Simulation summary

- B2H6/Si(100)-(2×1)-H (one H bonded to each dimer atom), non-dissociative adsorption, θ = 0.85 nm⁻²: r²SCAN+rVV10 net QTAIM charge of the adsorbate -0.01 e, VL shift upon adsorption 0.01 eV
- RhCl(CO) + CH4 → RhH(CH3)Cl(CO) (gas phase, oxidative addition): PW6B95-D3(BJ)//ωB97X-D3(BJ) (remark: the same calculation in ωB97M-V missed its lab check on transition metals' reaction enthalpies) enthalpy of reaction at 298 K -43.1 kJ mol⁻¹
- t-phase ZrO2 (space group P42/nmc) with 6.25 cation% Ge, Zr30Ge2O64 SQS supercell, one configuration, matched to the polar phase's (111) plane at +3% biaxial strain, own lowest-energy orientation: HSE06 on r²SCAN+rVV10 geometries (remark: the same calculation in r2SCAN+rVV10 missed its lab check; the tetragonal cell is distorted, and is tetragonal only on average) energy difference with respect to the film in the monoclinic phase -5.0 meV per formula unit
- ZrSi2 (zirconium disilicide) (Cmcm, #63), off-center O on the Si site, Wyckoff 4c site of Si, shortest interatomic distance 2.60 Å (to Si): RPBE + defect scattering theory (remark: not checked against measurements) Δρ_0,avg/c in the dilute limit 50.7 μΩ cm per at.%
- one Hf atom on free-standing monolayer h-BN with a single N vacancy, where it lands from below: r²SCAN+rVV10 (remark: this method missed its lab check) Δz from the sheet mid-plane (positive upward) -1.93 Å
- bare amorphous InGaZnO4, surface Zn atom (bonded to 3 O, and to Cl of the adsorbate; 1.5 Å below the adsorbate-free surface's top heavy atom; one of 2 alike) beside reacted HCl (split into Cl (on Zn) and H (on O)), coverage 0.86 per nm²: PBEsol ΔSCF on r²SCAN+rVV10 geometries (remark: its lab check passed, but had no case like this; one small patch, and a learned potential made the glass; other products may be lower) binding energy offset of the zinc 2p3/2 photoemission peak from the substrate's own peak 0.36 eV
- the gas-phase dissociative ionization e⁻ + SiF2(OMe) → SiF(OMe) + F⁺ + 2 e⁻: B2GP-PLYP-D3(BJ)//ωB97X-D3(BJ) (remark: not checked against measurements) reaction threshold energy from thermochemistry at 0 K 21.86 eV
- orthorhombic Hf0.5Zr0.5O2 (space group Pbca, antipolar), Hf16Zr16O64 SQS supercell, one configuration, matched to the polar phase's (111) plane at +3% biaxial strain, own lowest-energy orientation: DFT (LDA) (remark: not checked against measurements) min(a_pc, b_pc, c_pc) 5.046 Å, intermediate edge length of the pseudocubic cell 5.071 Å, length of the longest pseudocubic cell edge 5.256 Å
- gaseous Si(NEt2)2⁺, doublet, cation of: bis(diethylamido)silicon: ωB97X-D3(BJ) Hirshfeld charge on Si 0.52 e, Hirshfeld charge on each diethylamido ligand 0.24 e, Hirshfeld N_α − N_β for the Si atom 0.62, Hirshfeld spin population on each diethylamido ligand 0.18
- an isolated pair of neutral Xe and Os atoms, lowest electronic state found, spin-unrestricted: scalar-relativistic r²SCAN expectation value of the total spin-squared operator S² at r = 0.4 Å 0.00, expectation value of the total spin-squared operator S² at r = 0.45 Å 0.00, expectation value of the total spin-squared operator S² at r = 0.5 Å 0.00, expectation value of the total spin-squared operator S² at r = 0.6 Å 2.02, expectation value of the total spin-squared operator S² at r = 0.7 Å 0.00, expectation value of the total spin-squared operator S² at r = 0.8 Å 0.00
- gas-phase bond fission of MoClBr2 yielding MoClBr + Br: CCSD(T)//ωB97X-D3(BJ) (remark: not checked against measurements) bond strength (BDE, 0 K) 3.30 eV
- V_O + Se near the interface of a-SiO2 on a-InGaZnO4 (model 2), a-InGaZnO4 side of interface 1, d = 0.5 Å: DFT-r2SCAN (remark: one site in one model; includes a wider rearrangement of the stack; a lower structure may be missing; not checked against measurements) passivation reaction energy (negative if exothermic) exchanging atoms with trigonal Se (Fermi level at mid-gap of amorphous InGaZnO4) 0.19 eV, energy change on passivating with H2Se and liberating H2 (negative if exothermic), E_F at mid-gap of amorphous InGaZnO4 0.03 eV